Relaxed structures from a DFT study of a neutral Ga atom on Al's site in clean AlAs(001)-c(4×4)β

They can include metastable forms and reference structures, such as a clean host or a free molecule. Learned potentials proposed many of the starting structures, and made any amorphous part.

A slab (Al47As62GaH12), relaxed in r2SCAN+rVV10 with the first 28 atoms held:
122
Lattice="11.331 0 0 0 11.331 0 0 0 32.5" pbc="T T F"
H 3.426 0.594 6
H 9.092 0.594 6
H 5.072 2.239 6
H 10.737 2.239 6
H 0.594 3.426 6
H 6.259 3.426 6
H 3.426 6.259 6
H 9.092 6.259 6
H 5.072 7.904 6
H 10.737 7.904 6
H 0.594 9.092 6
H 6.259 9.092 6
As 4.249 1.416 6.994
As 9.915 1.416 6.994
As 1.416 4.249 6.994
As 7.082 4.249 6.994
As 4.249 7.082 6.994
As 9.915 7.082 6.994
As 1.416 9.915 6.994
As 7.082 9.915 6.994
Al 0 0 8.41
Al 5.665 0 8.41
Al 2.833 2.833 8.41
Al 8.498 2.833 8.41
Al 0 5.665 8.41
Al 5.665 5.665 8.41
Al 2.833 8.498 8.41
Al 8.498 8.498 8.41
As 1.43 1.381 9.825
As 7.095 1.381 9.829
As 4.214 4.262 9.831
As 9.88 4.262 9.824
As 1.43 7.046 9.829
As 7.095 7.047 9.823
As 4.214 9.928 9.824
As 9.88 9.928 9.831
Al 5.638 2.803 11.219
Al 11.302 2.804 11.211
Al 5.636 8.47 11.209
Al 11.303 8.469 11.219
Al 2.771 5.605 11.281
Al 8.438 5.605 11.269
Al 2.773 11.27 11.272
Al 8.437 11.272 11.281
As 4.214 1.376 12.642
As 9.883 1.389 12.643
As 9.877 7.043 12.64
As 4.22 7.054 12.641
As 1.354 4.191 12.682
As 7.032 4.198 12.679
As 1.368 9.86 12.681
As 7.021 9.855 12.68
Al 2.793 2.776 14.073
Al 8.468 2.794 14.081
Al 5.622 5.636 14.074
Al 11.271 5.624 14.081
Al 8.457 8.443 14.074
Al 2.806 8.455 14.082
Al 5.609 11.286 14.082
Al 11.289 11.299 14.073
As 1.376 1.372 15.501
As 7.043 1.371 15.474
As 4.204 4.21 15.469
As 9.867 4.211 15.523
As 1.376 7.036 15.474
As 7.041 7.037 15.508
As 4.207 9.872 15.523
As 9.868 9.875 15.469
Al 5.613 2.783 16.875
Al 11.297 2.785 16.933
Al 2.78 5.609 16.885
Al 8.444 5.629 16.945
Al 5.632 8.45 16.94
Al 11.299 8.469 16.875
Ga 2.781 11.291 16.939
Al 8.464 11.294 16.885
As 9.877 1.342 18.328
As 4.203 1.407 18.328
As 1.405 4.2 18.334
As 7.01 4.171 18.322
As 4.175 7.013 18.318
As 9.906 7.067 18.317
As 1.339 9.874 18.334
As 7.065 9.902 18.323
Al 8.447 2.758 19.722
Al 5.538 5.539 19.724
Al 11.317 5.632 19.722
Al 2.762 8.446 19.721
Al 8.54 8.537 19.725
Al 5.629 11.317 19.721
Al 2.785 2.783 19.801
Al 11.292 11.295 19.801
As 7.039 7.038 20.916
As 9.939 4.138 21.065
As 4.137 9.94 21.065
As 1.373 1.373 21.207
As 7.038 1.373 21.195
As 1.374 7.039 21.195
As 4.173 4.172 21.307
As 9.905 9.904 21.307
Al 8.457 5.619 22.241
Al 5.621 8.458 22.239
Al 11.285 2.793 22.646
Al 2.792 11.285 22.647
Al 8.546 0.14 22.693
Al 5.531 2.606 22.693
Al 2.606 5.53 22.693
Al 0.141 8.547 22.693
As 7.098 4.325 23.777
As 9.752 6.979 23.776
As 4.325 7.098 23.775
As 6.979 9.752 23.776
As 4.128 1.288 24.215
As 9.949 1.458 24.214
As 1.288 4.128 24.215
As 1.458 9.949 24.215
As 6.131 6.132 25.205
As 7.947 7.946 25.207
As 8.854 3.391 25.283
As 10.686 5.224 25.284
As 3.393 8.853 25.281
As 5.224 10.686 25.283

A slab (Al47As62GaH12), relaxed in r2SCAN+rVV10 with the first 28 atoms held:
122
Lattice="11.331 0 0 0 11.331 0 0 0 32.5" pbc="T T F"
H 3.426 0.594 6
H 9.092 0.594 6
H 5.072 2.239 6
H 10.737 2.239 6
H 0.594 3.426 6
H 6.259 3.426 6
H 3.426 6.259 6
H 9.092 6.259 6
H 5.072 7.904 6
H 10.737 7.904 6
H 0.594 9.092 6
H 6.259 9.092 6
As 4.249 1.416 6.994
As 9.915 1.416 6.994
As 1.416 4.249 6.994
As 7.082 4.249 6.994
As 4.249 7.082 6.994
As 9.915 7.082 6.994
As 1.416 9.915 6.994
As 7.082 9.915 6.994
Al 0 0 8.41
Al 5.665 0 8.41
Al 2.833 2.833 8.41
Al 8.498 2.833 8.41
Al 0 5.665 8.41
Al 5.665 5.665 8.41
Al 2.833 8.498 8.41
Al 8.498 8.498 8.41
As 1.429 1.381 9.825
As 7.095 1.382 9.829
As 4.214 4.262 9.83
As 9.879 4.262 9.824
As 1.431 7.046 9.829
As 7.095 7.047 9.823
As 4.214 9.927 9.824
As 9.88 9.928 9.831
Al 5.636 2.804 11.22
Al 11.301 2.804 11.211
Al 5.638 8.468 11.21
Al 11.304 8.469 11.219
Al 2.772 5.604 11.281
Al 8.437 5.607 11.27
Al 2.773 11.27 11.271
Al 8.437 11.272 11.28
As 4.214 1.376 12.642
As 9.881 1.39 12.642
As 9.877 7.044 12.64
As 4.218 7.053 12.64
As 1.354 4.192 12.681
As 7.033 4.198 12.678
As 1.369 9.86 12.681
As 7.022 9.855 12.679
Al 2.792 2.778 14.07
Al 8.467 2.795 14.083
Ga 5.621 5.635 14.073
Al 11.271 5.624 14.081
Al 8.456 8.442 14.072
Al 2.809 8.453 14.083
Al 5.61 11.284 14.081
Al 11.287 11.301 14.072
As 1.377 1.371 15.501
As 7.042 1.37 15.474
As 4.203 4.209 15.47
As 9.867 4.211 15.523
As 1.376 7.036 15.475
As 7.042 7.037 15.507
As 4.206 9.872 15.523
As 9.868 9.874 15.469
Al 5.616 2.784 16.876
Al 11.296 2.786 16.931
Al 2.78 5.611 16.883
Al 8.443 5.626 16.943
Al 5.631 8.447 16.936
Al 11.298 8.468 16.877
Al 2.782 11.291 16.938
Al 8.464 11.293 16.884
As 9.878 1.342 18.328
As 4.202 1.408 18.327
As 1.406 4.2 18.332
As 7.011 4.172 18.323
As 4.175 7.013 18.318
As 9.904 7.066 18.316
As 1.339 9.875 18.333
As 7.064 9.901 18.321
Al 8.448 2.758 19.722
Al 5.538 5.539 19.724
Al 11.317 5.632 19.72
Al 2.76 8.446 19.721
Al 8.54 8.538 19.724
Al 5.63 11.319 19.72
Al 2.787 2.784 19.802
Al 11.291 11.293 19.802
As 7.039 7.038 20.916
As 9.94 4.138 21.064
As 4.138 9.94 21.064
As 1.374 1.373 21.207
As 7.039 1.372 21.195
As 1.373 7.038 21.195
As 4.173 4.173 21.308
As 9.904 9.904 21.308
Al 8.458 5.619 22.24
Al 5.62 8.458 22.239
Al 11.286 2.793 22.646
Al 2.792 11.285 22.647
Al 8.546 0.14 22.694
Al 5.531 2.606 22.693
Al 2.605 5.53 22.693
Al 0.141 8.546 22.693
As 7.098 4.325 23.776
As 9.752 6.979 23.776
As 4.325 7.098 23.775
As 6.979 9.752 23.777
As 4.128 1.288 24.215
As 9.95 1.458 24.214
As 1.288 4.128 24.216
As 1.458 9.949 24.215
As 6.131 6.131 25.204
As 7.947 7.946 25.206
As 8.854 3.391 25.283
As 10.686 5.224 25.284
As 3.392 8.853 25.281
As 5.224 10.686 25.283

A slab (Al47As62GaH12), relaxed in r2SCAN+rVV10 with the first 28 atoms held:
122
Lattice="11.331 0 0 0 11.331 0 0 0 32.5" pbc="T T F"
H 3.426 0.594 6
H 9.092 0.594 6
H 5.072 2.239 6
H 10.737 2.239 6
H 0.594 3.426 6
H 6.259 3.426 6
H 3.426 6.259 6
H 9.092 6.259 6
H 5.072 7.904 6
H 10.737 7.904 6
H 0.594 9.092 6
H 6.259 9.092 6
As 4.249 1.416 6.994
As 9.915 1.416 6.994
As 1.416 4.249 6.994
As 7.082 4.249 6.994
As 4.249 7.082 6.994
As 9.915 7.082 6.994
As 1.416 9.915 6.994
As 7.082 9.915 6.994
Al 0 0 8.41
Al 5.665 0 8.41
Al 2.833 2.833 8.41
Al 8.498 2.833 8.41
Al 0 5.665 8.41
Al 5.665 5.665 8.41
Al 2.833 8.498 8.41
Al 8.498 8.498 8.41
As 1.428 1.382 9.826
As 7.095 1.381 9.828
As 4.215 4.262 9.831
As 9.88 4.262 9.823
As 1.43 7.047 9.828
As 7.095 7.046 9.824
As 4.214 9.928 9.824
As 9.88 9.929 9.831
Al 5.638 2.801 11.22
Al 11.3 2.806 11.212
Al 5.636 8.469 11.208
Al 11.304 8.469 11.219
Al 2.771 5.605 11.28
Al 8.44 5.605 11.27
Al 2.773 11.27 11.271
Al 8.435 11.272 11.281
As 4.214 1.376 12.642
As 9.882 1.388 12.642
As 9.877 7.044 12.64
As 4.22 7.052 12.64
As 1.355 4.192 12.681
As 7.031 4.199 12.678
As 1.367 9.861 12.681
As 7.021 9.854 12.678
Al 2.791 2.777 14.072
Ga 8.468 2.794 14.081
Al 5.622 5.634 14.075
Al 11.27 5.624 14.079
Al 8.457 8.443 14.073
Al 2.808 8.454 14.081
Al 5.611 11.285 14.079
Al 11.287 11.302 14.074
As 1.377 1.371 15.502
As 7.042 1.37 15.475
As 4.203 4.21 15.469
As 9.867 4.212 15.523
As 1.376 7.036 15.474
As 7.042 7.037 15.507
As 4.207 9.873 15.523
As 9.869 9.874 15.47
Al 5.615 2.785 16.876
Al 11.295 2.784 16.93
Al 2.779 5.61 16.884
Al 8.443 5.627 16.943
Al 5.633 8.449 16.938
Al 11.298 8.467 16.877
Al 2.782 11.291 16.938
Al 8.466 11.295 16.884
As 9.878 1.342 18.329
As 4.203 1.407 18.327
As 1.403 4.2 18.332
As 7.011 4.172 18.323
As 4.175 7.014 18.317
As 9.905 7.065 18.316
As 1.34 9.875 18.333
As 7.064 9.904 18.321
Al 8.448 2.758 19.721
Al 5.537 5.54 19.724
Al 11.317 5.631 19.721
Al 2.76 8.446 19.722
Al 8.54 8.538 19.723
Al 5.63 11.319 19.721
Al 2.786 2.784 19.801
Al 11.292 11.293 19.802
As 7.039 7.039 20.915
As 9.939 4.138 21.065
As 4.138 9.94 21.065
As 1.374 1.373 21.206
As 7.039 1.373 21.196
As 1.373 7.038 21.196
As 4.173 4.173 21.308
As 9.904 9.904 21.308
Al 8.457 5.62 22.24
Al 5.62 8.458 22.239
Al 11.286 2.792 22.646
Al 2.792 11.285 22.647
Al 8.546 0.14 22.694
Al 5.531 2.606 22.693
Al 2.605 5.53 22.693
Al 0.141 8.546 22.693
As 7.098 4.325 23.776
As 9.752 6.979 23.776
As 4.325 7.098 23.775
As 6.979 9.752 23.777
As 4.128 1.289 24.215
As 9.95 1.458 24.214
As 1.288 4.128 24.216
As 1.458 9.949 24.215
As 6.131 6.132 25.205
As 7.947 7.946 25.207
As 8.853 3.391 25.282
As 10.685 5.224 25.283
As 3.392 8.853 25.281
As 5.224 10.686 25.283

A slab (Al47As62GaH12), relaxed in r2SCAN+rVV10 with the first 28 atoms held:
122
Lattice="11.331 0 0 0 11.331 0 0 0 32.5" pbc="T T F"
H 3.426 0.594 6
H 9.092 0.594 6
H 5.072 2.239 6
H 10.737 2.239 6
H 0.594 3.426 6
H 6.259 3.426 6
H 3.426 6.259 6
H 9.092 6.259 6
H 5.072 7.904 6
H 10.737 7.904 6
H 0.594 9.092 6
H 6.259 9.092 6
As 4.249 1.416 6.994
As 9.915 1.416 6.994
As 1.416 4.249 6.994
As 7.082 4.249 6.994
As 4.249 7.082 6.994
As 9.915 7.082 6.994
As 1.416 9.915 6.994
As 7.082 9.915 6.994
Al 0 0 8.41
Al 5.665 0 8.41
Al 2.833 2.833 8.41
Al 8.498 2.833 8.41
Al 0 5.665 8.41
Al 5.665 5.665 8.41
Al 2.833 8.498 8.41
Al 8.498 8.498 8.41
As 1.429 1.382 9.825
As 7.094 1.381 9.829
As 4.214 4.262 9.83
As 9.88 4.262 9.824
As 1.43 7.046 9.829
As 7.095 7.047 9.823
As 4.214 9.929 9.824
As 9.88 9.928 9.831
Al 5.636 2.804 11.22
Al 11.303 2.803 11.212
Al 5.637 8.47 11.208
Al 11.303 8.468 11.219
Al 2.773 5.605 11.281
Al 8.438 5.605 11.269
Al 2.771 11.271 11.272
Al 8.437 11.272 11.28
As 4.214 1.375 12.642
As 9.882 1.389 12.642
As 9.877 7.043 12.64
As 4.22 7.054 12.639
As 1.355 4.194 12.68
As 7.031 4.198 12.679
As 1.367 9.86 12.681
As 7.021 9.856 12.679
Ga 2.791 2.777 14.072
Al 8.468 2.794 14.081
Al 5.62 5.634 14.071
Al 11.272 5.623 14.082
Al 8.457 8.443 14.073
Al 2.808 8.454 14.081
Al 5.61 11.285 14.083
Al 11.288 11.302 14.07
As 1.376 1.37 15.502
As 7.042 1.371 15.474
As 4.204 4.21 15.47
As 9.866 4.212 15.523
As 1.376 7.037 15.475
As 7.041 7.035 15.507
As 4.206 9.871 15.523
As 9.869 9.875 15.469
Al 5.613 2.782 16.876
Al 11.297 2.788 16.93
Al 2.778 5.609 16.883
Al 8.444 5.629 16.945
Al 5.633 8.448 16.938
Al 11.298 8.468 16.877
Al 2.784 11.292 16.937
Al 8.464 11.293 16.884
As 9.879 1.342 18.327
As 4.202 1.407 18.328
As 1.404 4.2 18.334
As 7.01 4.172 18.321
As 4.175 7.012 18.316
As 9.905 7.066 18.317
As 1.339 9.876 18.332
As 7.064 9.902 18.322
Al 8.448 2.758 19.72
Al 5.538 5.539 19.724
Al 11.317 5.632 19.721
Al 2.76 8.446 19.72
Al 8.54 8.538 19.725
Al 5.63 11.319 19.721
Al 2.786 2.784 19.802
Al 11.291 11.293 19.802
As 7.039 7.038 20.916
As 9.939 4.138 21.064
As 4.137 9.939 21.064
As 1.373 1.373 21.207
As 7.039 1.373 21.195
As 1.374 7.039 21.195
As 4.173 4.174 21.308
As 9.904 9.904 21.308
Al 8.457 5.619 22.24
Al 5.62 8.458 22.239
Al 11.286 2.792 22.646
Al 2.792 11.285 22.647
Al 8.546 0.14 22.694
Al 5.531 2.606 22.693
Al 2.605 5.53 22.693
Al 0.141 8.547 22.693
As 7.098 4.325 23.777
As 9.752 6.979 23.776
As 4.325 7.098 23.775
As 6.979 9.752 23.776
As 4.129 1.288 24.214
As 9.95 1.458 24.214
As 1.288 4.128 24.215
As 1.458 9.949 24.215
As 6.131 6.132 25.205
As 7.947 7.947 25.206
As 8.854 3.392 25.283
As 10.686 5.225 25.283
As 3.392 8.853 25.282
As 5.224 10.686 25.283
